DFT results

When IrCo<sub>3</sub>Te<sub>8</sub> [C2/m, No. 12] is calculated with rVV10, the bulk modulus is 53 GPa.
We ran GGA-PBEsol on Ge<sub>Al</sub> in Ta<sub>2</sub>AuAl [P4/mmm, No. 123] (1/8 substitution) and found that its density of states within about 0.4 eV of the Fermi level is 0.538 states/eV per atom.
We ran GGA-PBEsol on neutral Va<sub>Tl</sub> in DyTl [Pm-3m, No. 221] (32-atom cell, Tl-rich growth conditions) (remark: doubtful: the cells may be in different spin or electronic states, so their differences needn't come from the stated change) and found that its formation energy is -0.42 eV.
We ran r²SCAN+D3(BJ)-ATM on a neutral Sr interstitial in BaSrAl4O8 [P-31m] (42-atom cell, from the pure elements) and found that its formation energy is 5.42 eV.
We ran AM05 on neutral Va<sub>Sn</sub> in Y<sub>5</sub>Ni<sub>2</sub>Sn [Fmmm, No. 69] (32-atom supercell, elemental reference states) (remark: doubtful: it includes the strain energy of another functional's geometry) and found that its formation energy is 2.87 eV.
When a (100)-oriented surface of MgPt<sub>5</sub>Ag<sub>2</sub> [I4/mmm, No. 139] (9.8-Å-thick slab) is calculated with PET-MAD-S 1.6 (machine-learned potential), the surface energy is 1.66 J/m2.
We ran r²SCAN on rock-salt TiN [Fm-3m] and found that its density of states within about 0.4 eV of the Fermi level is 0.404 states/eV per atom.
When a (110)-oriented surface of KF [Pm-3m, No. 221] (6.7-Å-thick slab) is calculated with GGA-PBEsol, the ionization energy is 5.46 eV. As measured, KF (Fm-3m) has an ionisation energy of 10.44 eV (photoelectric threshold).
When a (11-20)-oriented surface of RhAl<sub>3</sub> [P6<sub>3</sub>/mmc, No. 194] (4.3-Å-thick slab) is calculated with r²SCAN+D3(BJ) (remark: doubtful), the density of states within about 0.2 eV of the Fermi level is 0.326 states/eV per atom.
When I<sub>Te</sub> (site 1 of 3) in HfTe<sub>3</sub> [P2<sub>1</sub>/m, No. 11] (1/24 substitution) is calculated with HSE06+D3(BJ), the density of states within about 0.4 eV of the Fermi level is 0.221 states/eV per atom.
We ran r²SCAN on Ti<sub>3</sub>Se<sub>4</sub> [P6<sub>3</sub>/m, No. 176] and found that its lattice constant a is 9.895 Å and its lattice constant c is 3.577 Å.
We ran optB86b-vdW on a (110)-oriented surface of β-PbO<sub>2</sub> (14.1-Å-thick slab) and found that its work function is 7.60 eV.
We ran GGA-PBEsol on the (10-10) surface of LiGaPb2O6 [P-31m] (14.0 Å film) and found that its calculated smallest direct gap is 0.309 eV.
When F<sub>O</sub> (site 2 of 2) in NaFeO<sub>2</sub> [Pc, No. 7] (1/16 substitution) is calculated with r²SCAN, the net spin moment of the cell is 1 μB and the largest spin moment on one atom is 3.702 μB.
We ran LDA on a (010)-oriented surface of GeSi<sub>5</sub> [P2<sub>1</sub>/m, No. 11] (H-capped slab of thickness 3.9 Å) and found that its electron affinity is 3.13 eV.
When ordered Cd<sub>0.8</sub>Hg<sub>0.2</sub>S<sub>0.2</sub>Te<sub>0.8</sub> [R3m, No. 160] is calculated with EV93, the hole mass (harmonic mean over directions) is 0.188 m_e.
When Hg<sub>Zn</sub> in CdZnGeO<sub>4</sub> [Imma, No. 74] (1/4 substitution) is calculated with HSE, the calculated widest gap near the Fermi level is 1.778 eV and the calculated gap between filled and empty levels is 1.778 eV.
We ran r²SCAN on a neutral In interstitial in Ir2InO6 [P-31m] (27-atom cell) and found that its largest shift of a host atom is 2.073 Å.
We ran r²SCAN on Ca<sub>Mg</sub> (next to 2 Ir, 5 La, 4 Mg and 1 Rh) in Mg<sub>4</sub>La<sub>2</sub>IrRh [Amm2, No. 38] (1/12 substitution) and found that its density of states within about 0.4 eV of the Fermi level is 0.611 states/eV per atom.
We ran r²SCAN on a (100)-oriented surface of RbAgInCl<sub>6</sub> [C2, No. 5] (6.9-Å-thick slab) and found that its density of states within about 0.2 eV of the Fermi level is 0.614 states/eV per atom.
We ran r²SCAN+D3(BJ) on ordered Cs<sub>2</sub>PdTe<sub>1.5</sub>Se<sub>0.5</sub> [Pm, No. 6] (remark: doubtful: the cell and its end members may not have kept one structure) and found that its energy of mixing from Cs2PdTe2 and Cs2PdSe2 in the Pbam structure is 6.067 meV/atom.
We ran PBEsol+SOC on a (0001) film of Ru<sub>4</sub>Co (t<sub>film</sub> ≈ 11 Å, surface ∥ parent {111}_cubic, outermost Ru → Ir) and found that its work function is 5.35 eV.
When ordered Al<sub>0.5</sub>In<sub>0.5</sub>N [Cmmm, No. 65] is calculated with PET-MAD-S 1.6 (machine-learned potential), the volume is 13.3 Å³/atom.
We ran r²SCAN+SOC on Pt<sub>Ru</sub> (site 1 of 4) in Ru<sub>4</sub>Rh [P-3m1, No. 164] (dopant: Pt, 4.17%) and found that its density of states within about 0.4 eV of the Fermi level is 0.928 states/eV per atom.